Simulation summary

1. monoclinic Sc₆TeSe₅ (C2/m, monoclinic): r²SCAN density 5.16 g/cc, decomposition energy (negative if stable) 56 meV atom⁻¹, E_coh per atom 4.96 eV/atom, electronic DOS g(E_F) 0.57 per eV per atom
2. orthorhombic Sc₃As₂Se (Immm, orthorhombic): r²SCAN density 4.92 g/cc, decomposition energy (negative if stable) -3 meV atom⁻¹, E_coh per atom 5.12 eV/atom, electronic DOS g(E_F) 0.30 per eV per atom
3. AgTi8O12(SO4)7 (P1): r²SCAN density 3.01 g/cc, decomposition energy (negative if stable) 113 meV atom⁻¹, E_coh per atom 5.14 eV/atom
4. tetragonal Nb₅V₂ (I4/mmm, tetragonal): r²SCAN density 7.91 g/cc, decomposition energy (negative if stable) 56 meV atom⁻¹, E_coh per atom 5.90 eV/atom, electronic DOS g(E_F) 1.11 per eV per atom
5. τ-boride Nb₂Co₂₁B₆: r²SCAN density 8.65 g/cc, decomposition energy (negative if stable) 22 meV atom⁻¹, E_coh per atom 5.34 eV/atom, electronic DOS g(E_F) 0.71 per eV per atom
6. trigonal SrHf₁₅Ti₁₆Al₁₆ (P-3m1, trigonal), NM calculation: r²SCAN density 7.46 g/cc, E_coh per atom 5.06 eV/atom, electronic DOS g(E_F) 0.867 per eV per atom
7. tetragonal Na₄UMo₄O₁₆ (I4₁/a, tetragonal): r²SCAN density 4.27 g/cc, decomposition energy (negative if stable) -7 meV atom⁻¹, E_coh per atom 5.51 eV/atom
8. tetragonal ordered ScIn₀.₇₅Ga₀.₂₅ (P4/mmm, tetragonal): r²SCAN density 5.77 g/cc, decomposition energy (negative if stable) 16 meV atom⁻¹, E_coh per atom 3.84 eV/atom, electronic DOS g(E_F) 0.55 per eV per atom
9. monoclinic Ag₄HgGe₂S₇ (Cc, monoclinic): r²SCAN density 5.24 g/cc, decomposition energy (negative if stable) 3 meV atom⁻¹, E_coh per atom 3.17 eV/atom; vs experiment: density 5.321 g/cm³ (monoclinic, X-ray density)
10. CrSb3C8N8H20F24 (P1): r²SCAN+rVV10 density 2.75 g/cc, decomposition energy (negative if stable) 192 meV atom⁻¹, E_coh per atom 4.08 eV/atom
11. rhombohedral Rb₂HfW₃O₁₂ (R-3m, rhombohedral): r²SCAN density 6.47 g/cc, decomposition energy (negative if stable) 13 meV atom⁻¹, E_coh per atom 6.26 eV/atom
12. orthorhombic BiCuSe₂ (Pnma, orthorhombic): r²SCAN+rVV10 density 7.26 g/cc, decomposition energy (negative if stable) 25 meV atom⁻¹, E_coh per atom 3.31 eV/atom
13. Ga7AlSb8 (F-43m): r²SCAN density 5.34 g/cc, decomposition energy (negative if stable) 1 meV atom⁻¹, E_coh per atom 2.98 eV/atom
14. tetragonal ZrPd₅Ge (P4/mmm, tetragonal): r²SCAN density 10.23 g/cc, decomposition energy (negative if stable) -7 meV atom⁻¹, E_coh per atom 5.01 eV/atom, electronic DOS g(E_F) 0.25 per eV per atom
15. HfTi2Al5 (I4/mmm): r²SCAN density 5.17 g/cc, decomposition energy (negative if stable) 15 meV atom⁻¹, E_coh per atom 4.68 eV/atom, electronic DOS g(E_F) 0.53 per eV per atom
16. orthorhombic PrIrSb (Pnma, orthorhombic): r²SCAN density 11.02 g/cc, decomposition energy (negative if stable) 15 meV atom⁻¹, electronic DOS g(E_F) 0.48 per eV per atom
17. orthorhombic FeZn₂ (Cmcm, orthorhombic): r²SCAN density 7.90 g/cc, decomposition energy (negative if stable) 6 meV atom⁻¹, E_coh per atom 2.55 eV/atom, electronic DOS g(E_F) 0.31 per eV per atom
18. tetragonal LaAgOTe (P4/nmm, tetragonal): r²SCAN+rVV10 density 7.38 g/cc, decomposition energy (negative if stable) -14 meV atom⁻¹, E_coh per atom 5.32 eV/atom
19. tetragonal K₂BeGeTe₄ (I-42m, tetragonal): r²SCAN+rVV10 density 4.60 g/cc, decomposition energy (negative if stable) 13 meV atom⁻¹, E_coh per atom 3.15 eV/atom
20. SrPbLa8Si6O26 (P3): r²SCAN density 5.56 g/cc, decomposition energy (negative if stable) -2 meV atom⁻¹, E_coh per atom 6.74 eV/atom
21. Hg(OH)F (P212121): r²SCAN+rVV10 density 7.93 g/cc, decomposition energy (negative if stable) -13 meV atom⁻¹, E_coh per atom 2.87 eV/atom
22. monoclinic BaVSi₃O₉ (Cc, monoclinic): r²SCAN+U density 3.73 g/cc
23. YCuZnAs2 (P3m1): r²SCAN+rVV10 density 6.35 g/cc, decomposition energy (negative if stable) 7 meV atom⁻¹, E_coh per atom 4.07 eV/atom
24. CaMoO3 (Pnma): r²SCAN+U density 5.10 g/cc, decomposition energy (negative if stable) 6 meV atom⁻¹; vs experiment: density 5.171 g/cm³ (perovskite type, X-ray cell volume)